A neutral Cu vacancy (8-fold site) in Sr5Cu3 in Fmmm (32-atom cell) was studied in r²SCAN, where its density of electronic states g(E) within roughly 0.4 eV on either side of the Fermi level equals 0.717 states/eV per atom.
In experiments on LiNbO3 (R3c), the optical gap is 3.8 eV (single crystal, onset of fundamental absorption, approximate). Within AM05, ilmenite-type LiNbO3 in R-3 is found to have a theoretical largest E_g near the Fermi energy of 4.000 eV and a theoretical energy gap between occupied and unoccupied states of 4.000 eV.
Sn3PbSe4 in Cmmm, orthorhombic was studied in HSE, where its theoretical energy gap between occupied and unoccupied states equals 0.068 eV.
Within GGA-PBEsol, the (010) surface of Ni3CoFe2 in Cmmm, orthorhombic (15.7 Å slab) is found to have a density of electronic states g(E) within roughly 0.2 eV on either side of the Fermi level of 0.774 states/eV per atom, a spin polarization near the Fermi level of -66.75 % and a maximum spin magnetic moment on a single atom of 2.974 Bohr magnetons.